crystal & theory & remark & result \\
\hline
a-Sb–Se (44 at.% Sb and 56 at.% Se) & r2SCAN+rVV10 & a learned potential made the glass & harmonic specific heat at 100 K 0.198 J g⁻¹ K⁻¹; harmonic specific heat at 150 K 0.225 J g⁻¹ K⁻¹; harmonic specific heat at 200 K 0.237 J g⁻¹ K⁻¹; harmonic specific heat at 250 K 0.243 J g⁻¹ K⁻¹; harmonic specific heat at room temperature 0.247 J g⁻¹ K⁻¹; harmonic specific heat at 400 K 0.250 J g⁻¹ K⁻¹ \\
amorphous Sb17Ge5Se58Te20 & r2SCAN+rVV10 & a learned potential made the glass; its conductivities tend to be high & minimum thermal conductivity at room temperature (Cahill-Pohl model) 0.25 W/m·K; high-temperature limit of the Cahill-Pohl minimum thermal conductivity 0.25 W/m·K; longitudinal acoustic velocity 2.16 km s⁻¹; shear sound velocity 1.19 km s⁻¹ \\